Calculated properties

crystal & space group & system & theory & remark & result \\
\hline
bare InAs(110) & - & - & r2SCAN+rVV10 & a thin slab's edges, which may be those of its other face & valence band maximum relative to the vacuum level -5.10 eV; conduction band minimum relative to the vacuum level -4.14 eV \\
Si(100)-p(2×2) (clean, buckled dimers) & - & C atom (bonded to 3 H and C) of intact adsorbed acetic acid, coverage 0.85 per nm² & r2SCAN ΔSCF on r2SCAN+rVV10 geometries & not checked against measurements & C 1s binding energy shift relative to C bonded to 3 H and C in gas-phase AcOH -2.13 eV; C 1s chemical shift in the initial-state approximation, referenced to carbon bonded to 3 H and one C in the free AcOH molecule -0.15 eV; final-state contribution to the C 1s core-level shift relative to C bonded to 3 H and C in gas-phase AcOH -1.98 eV \\
polar Pca2_1 Hf0.5Zr0.5O2(001) slab between the (110) faces of two molybdenum electrodes shorted together & - & 8 cation planes thick, ordered alloy, bcc Mo strained to fit the film, abrupt single-domain model, polarization counted from cubic fluorite, with 1/2 N added for each outermost cation at its top interface, polarized away from the top interface & RPBE on r2SCAN+rVV10 geometries & not checked against measurements & through-thickness electric field in the film (positive along P, negative against it) 0.1 MV/cm \\
(0001) surface of cobalt with one adatom & - & reaction Co* + 2 HCl(g) + 2 NH3(g) → CoCl2(NH3)2(g) + H2(g) at the added Co atom (originally bonded to 3 Co), 1.31 nm² cell & RPBE//r2SCAN+rVV10 & not checked against measurements; another spin state is close in energy & overall reaction energy per atom removed -1.54 eV \\
the first intermediate in the aqueous cleavage of the Si-N bond of SiF3-N(SiH3)2 (a cluster model of silicon nitride) by NH2OH (by its O) & - & 3 further explicit waters, etchant at 1 mol/L, associative path; at this point: adduct & B3LYP-D4/C-PCM & - & Si(central)–N(leaving) bond length 1.742 Å; new Si–O bond length 1.690 Å; entering group–reaction centre–leaving group bond angle 122 degrees \\
wurtzite GaN with B on 4.17% of the cation sites & - & stress-free, one quasi-random Ga46B2N48 cell & DFT (PBEsol) & not checked against measurements & clamped static relative permittivity perpendicular to the c axis 10.20; static dielectric constant parallel to c at constant strain, ε∥^S 11.25 \\
a-InGaZnO4 at a low density of 5.53 g/cm³ & - & In atom (bonded to 5 O; to 6 O without the defect; 3.65 Å from the defect) at an O vacancy (charge 0; the missing O was bonded to 2 In and 2 Zn; nearest metals In at 1.6 Å, In at 1.9 Å, Zn at 2.4 Å, Zn at 3.1 Å and Ga at 3.6 Å) & HSE06 on r2SCAN geometries & such values missed their lab check, which had only other elements; a learned potential made the glass & C_Q(¹¹⁵In) -335 MHz \\
PtPb & P63/mmc & - & DFT (PBEsol) & not checked against measurements & squared Drude plasma frequency (ħω_p)² along a 54.2 eV²; ħ²ω_p² (Drude, E ∥ c) 28.1 eV² \\